First-principles data

Task: estimate the r²SCAN + spin-orbit coupling result for Li2(SH)(SeH) (Pmc21).
Answer: valence spin splitting 0.00 meV, conduction spin splitting 0.00 meV and conduction spin splitting coefficient α 0.08 eV Å

Q: What does r²SCAN give for spinel MnCr2S4?
A: The other spins edge below the valence band top is 0.00 eV and the other spins edge above the conduction band bottom is 0.18 eV.

Task: estimate the r²SCAN+U result for SnVSbO6 (P42nm).
Answer: energy above hull 0.0 meV/atom, density 6.28 g/cm³ and formation energy with spin-orbit coupling -2.044 eV/atom

Q: What does r²SCAN shifted to the HSE06 gap give for Sr3GaN3 (Pnma)?
A: The refractive index at long wavelengths is 2.44, the electronic permittivity is 5.97, the refractive index at 589 nm is 2.75, the birefringence at long wavelengths is 0.058, the birefringence at 589 nm is 0.289 and the onset of direct absorption at 1 per μm is 2.12 eV.

Q: What does r²SCAN+rVV10 give for Y2SnAs (R-3m)?
A: The reflectance (450 nm) is 40 %, the reflectance (550 nm) is 41 %, the reflectance (633 nm) is 39 % and the reflectance (650 nm) is 41 %.

Q: What does r²SCAN give for FeNi4Ru (P-1)?
A: The nearest neighbours (Fe–Ni) is 2.45 Å, the nearest neighbours (Ni–Ni) is 2.45 Å and the nearest neighbours (Ru–Ru) is 2.46 Å.

Q: What does r²SCAN give for La3Ag2Au (Cmmm)?
A: The electrons per atom (filled shells, La 5d) is 2.2, the band centre from the Fermi level (filled shells, La 5d) is -1.94 eV, the electrons per atom (filled shells, La 4f) is 0.2, the band centre from the Fermi level (filled shells, La 4f) is -1.72 eV, the electrons per atom (filled shells, Ag 4d) is 9.7 and the band centre from the Fermi level (filled shells, Ag 4d) is -5.03 eV.

Task: estimate the r²SCAN result for Sc5As4S (I4/m).
Answer: elastic constant (C16) 16.2 GPa

Q: What does r²SCAN give for Ti4AuGeN2 (P-6m2)?
A: The colour CIELAB (L*) is 79, the colour CIELAB (a*) is -4, the colour CIELAB (b*) is 2 and the colour CIELAB (C*) is 4.

Task: estimate the r²SCAN+rVV10 result for Tl3Zn2Cl2F5 (I4/mmm).
Answer: electron effective mass 0.70 m_e

Q: What does r²SCAN give for HfZrAuIn (P4mm)?
A: The permittivity at 633 nm (ε1) is -2.3 and the permittivity at 633 nm (ε2) is 13.

Q: What does r²SCAN give for LiCePu2S4 (P2/m)?
A: The states at Fermi level with spin-orbit coupling is 0.70 per eV per atom.